Calculated properties

Compound & Space group & System & Theory & Result \\
\hline
Cd$_{2}$Hg$_{4}$S$_{3}$Se$_{3}$ & Cm, monoclinic & (100)-plane biaxial strain: -1.6% & r2SCAN meta-GGA & maximum first-shell Cd–neighbour separation r$_{max}$ 2.647 Å; lattice strain perpendicular to the (100) planes 2.425 % \\
ordered Mg$_{0.4}$Cd$_{0.6}$S$_{0.6}$Se$_{0.4}$ & Imm2, orthorhombic & under uniaxial strain of +1% in the [001] direction & HSE06 hybrid DFT & maximum first-shell Cd–neighbour separation r$_{max}$ 2.644 Å; mean transverse strain ε$_{trans}$ -0.403 % \\